Calculated properties

monoclinic HfNbS4 in P2/m, No. 10 by r2SCAN+rVV10 → density of states at the Fermi level with spin-orbit coupling 0.38 per eV per atom, cohesive energy per atom with spin-orbit coupling (SOC) 5.65 eV per atom
monoclinic Y2MgRu2 in C2/c, No. 15 by r2SCAN → NN Ru–Ru separation 2.43 angstrom, minimum Mg–Ru interatomic distance 2.72 angstrom, minimum Y–Ru interatomic distance 2.94 angstrom
tetragonal RaLa2FeS5 in I4/mcm, No. 140 by r2SCAN + SOC → Fe orbital moment for magnetization along the c axis 0.064 μ_B, m_orb(Fe) for M ∥ [110] 0.054 μ_B
tetragonal TlLaCr2O8 in P4/nnc, No. 126 by r2SCAN → computed minimum direct band gap with spin-orbit coupling 2.77 eV